the reaction MoOCl4* → MoOCl3* + Cl* on Si-terminated Mo3Si(110) precovered with 14.8 O per nm², 1.35 nm² cell by rev-vdW-DF2 (remark: this method missed its lab check on clean surfaces' barriers; the surface itself rearranges; an adsorbed state may be short-lived; only a state on top of the layer, and a chemisorbed one may have been missed; it may split as it lands; the layer has a lower arrangement that the search missed; the layer rearranges into a higher form than its reference, and a lower one may exist) => activation energy from the adsorbed reactant 0.67 eV
clean Cu2O(111), reaction CuCl(NH3)* + NH3(g) → CuCl(NH3)2* at a top Cu atom (originally bonded to 1 O), A = 1.24 nm² per surface cell by r2SCAN+rVV10 (remark: not checked against measurements; a state may be metastable; another spin state is close in energy; its electronic state is in doubt) => reaction energy for uptake of the ligand -0.87 eV
reaction Al(N(CH3)2)2I* → Al(N(CH3)2)2* + I* on Al/Cu-terminated θ-CuAl2(101) by rev-vdW-DF2 (remark: this method missed its lab check) => activation energy from the adsorbed reactant 0.49 eV, apparent activation barrier, referenced to the gas-phase reactant -2.02 eV
α-tungsten monoboride, J ∥ [1-10] on (111), single crystal, Fuchs-Sondheimer-type diffuse surfaces with p = 0 by r2SCAN + a Boltzmann size-effect model (remark: not checked against measurements; its bulk resistivity comes from a calculation that missed its lab check) => 295 K resistivity of a square nanowire, 5 nm × 5 nm cross-section 27.1 uOhm cm, 295 K resistivity of a square nanowire, 10 nm × 10 nm cross-section 20.1 uOhm cm, 295 K resistivity of a square nanowire, 20 nm × 20 nm cross-section 16.5 uOhm cm
GaAl7N8 (Cm), interstitial Mn, an ordered alloy by G0W0 from r2SCAN + r2SCAN relaxation energies (remark: a lower state may be missing; less sure for a partly filled d or f shell; the host's gap may be too narrow; not converged with the cell's size; not checked against measurements) => E(2+/+) - E_VBM 2.81 eV
zinc-blende GaAs (F-43m), As on Ga's site next to S on As's site, charge +1 by DFT-r2SCAN (remark: such values missed their lab check; one k-point can split like atoms by about 0.3 eV) => As 3d E_B(defective) − E_B(pristine) in the initial-state picture for an atom 1.5 Å from the defect centre 1.20 eV, As 3d binding-energy shift from the defect-free crystal in the initial-state approximation (average of 3 atoms 3.4 Å from the defect center) 0.62 eV, As 3d binding-energy shift from the defect-free crystal in the initial-state approximation (average of 3 atoms 4.9 Å from the defect center) 0.15 eV
ferroelectric LiNbO3 (R3c), interstitial Ag by r2SCAN with HSE06 band edges (remark: a lower state may be missing; less sure for a partly filled d or f shell; an unsure finite-size correction; a charge may not be stable; the host's gap is unsure; the guest may have taken a host atom's site) => E(5+/4+) - E_VBM 1.09 eV, E_CBM - E(5+/4+) 3.94 eV, E(4+/3+) - E_VBM 1.33 eV, E_CBM - E(4+/3+) 3.70 eV
Si(100)-(2×1) slab with one OH at the same end of every dimer in a row and one H at the opposite end, C atom (in a molecule with no bond to the surface; bonded to 2 H and 2 C; one of 4 alike) of intact adsorbed HexSH, adsorbate coverage of 0.85 per nm² by HSE06 ΔSCF on r2SCAN+rVV10 geometries (remark: its lab check passed, but had no case like this; the surface is metastable, as it has a lower form) => C 1s binding energy (referenced to the vacuum level of the adsorbate-free surface, calibrated to one measured line) 289.20 eV